First-principles data

Q: What does rev-vdW-DF2 give for MgGeAs2 (I-42d)?
A: The net spin moment is 0.00 Bohr magnetons per atom.

Task: estimate the r2SCAN+U result for CoScZrO5 (Cc).
Answer: net spin moment 0.00 Bohr magnetons per atom

Q: What does PET-MAD, harmonic, on a structure that the potential relaxed and DFT didn't give for Pd2AuGaO5 (P2_1/m)?
A: The lowest zone-center optical phonon frequency (MLIP, imaginary shown as negative) is 25 cm-1, the ω_max(Γ) (MLIP, no LO-TO splitting) is 751 cm-1, the lowest phonon frequency at cell-doubling wavevectors from a machine-learning potential (negative if imaginary) is 12 cm-1, the frequency of the most unstable phonon mode with a machine-learned interatomic potential (negative, or 0 if all modes are stable) is 0 cm-1, the phonon ω_max (MLIP) is 772 cm-1 and the average phonon frequency from a machine-learning interatomic potential is 359 cm-1.

Task: estimate the r2SCAN result for Ga2Ge2Te (I41/amd).
Answer: atomic volume 25.8 A^3/atom